Simulation summary

crystal & space group & system & method & remark & result \\
\hline
WNi2 & I4/mmm & - & DFT-r2SCAN & doubtful: the cell is unstable against strain in DFT & C11 274.6 GPa; C12 322.1 GPa; C13 208.3 GPa; C33 475.2 GPa; C44 110.7 GPa \\
LaY₂O₄I & P4/mmm, no. 123 & constrained to the LaBi₂O₄I lattice & DFT-PBEsol & - & C11 165.3 GPa; C12 54.59 GPa; C13 15.34 GPa; C33 64.64 GPa; C44 -3.53 GPa \\
Nb₅Zn & P4/mmm, no. 123 & constrained to the Zr₅Zn lattice & MACE-MPA-0 (machine-learned potential) & doubtful: a control may not isolate what it is meant to, or may not be quite as described & C11 29.35 GPa; C12 18.29 GPa; C13 -38.76 GPa; C33 -71.86 GPa; C44 -5.07 GPa \\
TiAl3-type TaPd₃ & - & - & EAM (force field) & - & C11 204.5 GPa; C12 250.0 GPa; C13 171.7 GPa; C33 217.4 GPa; C44 53.70 GPa \\
NaPbSeF & P4/nmm & - & PET-MAD-S 1.6 (machine-learned potential) & doubtful: the cell is unstable against strain in DFT & C11 74.85 GPa; C12 27.21 GPa; C13 30.28 GPa; C33 61.62 GPa; C44 -99.81 GPa \\
LaCoPb & P4/nmm, no. 129 & - & DFT-PBEsol & - & C11 106.2 GPa; C12 53.07 GPa; C13 36.52 GPa; C33 105.8 GPa; C44 5.60 GPa; Poisson's ratio (Hill) 0.361 \\
Ag₂Fe₂TiSe₆ & P3̄1m, no. 162 & - & MACE-MPA-0 (machine-learned potential) & doubtful: it relaxed to a cell whose proportions differ from the given one's by over 8% & C11 65.23 GPa; C12 41.69 GPa; C13 46.61 GPa; C33 54.89 GPa; C44 -2.00 GPa \\
Ta6GaSi & P-6m2 & - & PET-OMAD-S (machine-learned potential) & - & C11 153.4 GPa; C12 279.1 GPa; C13 94.08 GPa; C33 326.2 GPa; C44 46.95 GPa \\
TiWGe & P4/nmm, no. 129 & - & PET-OMat-S (machine-learned potential) & - & C11 183.4 GPa; C12 215.4 GPa; C13 99.62 GPa; C33 324.0 GPa; C44 35.84 GPa \\
AuCu₂Mg & I4̄m2, no. 119 & - & EAM (force field) & - & C11 125.0 GPa; C12 136.8 GPa; C13 106.0 GPa; C33 153.9 GPa; C44 37.71 GPa \\
TiNiPb & F4̄3m, no. 216 & constrained to the TiPtPb lattice & EAM (force field) & - & C11 84.82 GPa; C12 48.92 GPa; C44 -0.12 GPa \\
Cu₂AuAl & P4/mmm, no. 123 & - & PET-OMAD-S (machine-learned potential) & - & C11 131.5 GPa; C12 133.3 GPa; C13 128.7 GPa; C33 195.5 GPa; C44 77.23 GPa \\
Tl₂MnF₄ & I4/mmm, no. 139 & - & N12 & doubtful: the cell is unstable against strain in DFT & C11 76.30 GPa; C12 30.42 GPa; C13 31.83 GPa; C33 62.98 GPa; C44 -8.34 GPa \\
B₅N₂PAs₂ & R3m, no. 160 & - & MACE-MPA-0 (machine-learned potential) & - & C11 54.51 GPa; C12 340.1 GPa; C13 114.4 GPa; C33 483.4 GPa; C44 74.64 GPa \\
MnFeAu₄Ga₂ & P4/mmm, no. 123 & - & MACE-MPA-0 (machine-learned potential) & doubtful: it relaxed to a cell whose proportions differ from the given one's by over 8% & C11 164.6 GPa; C12 77.44 GPa; C13 112.8 GPa; C33 123.5 GPa; C44 36.26 GPa \\
Cd₂CoPtN & P4/mmm, no. 123 & - & PET-OMat-S (machine-learned potential) & - & C11 144.3 GPa; C12 67.63 GPa; C13 90.75 GPa; C33 367.0 GPa; C44 25.90 GPa \\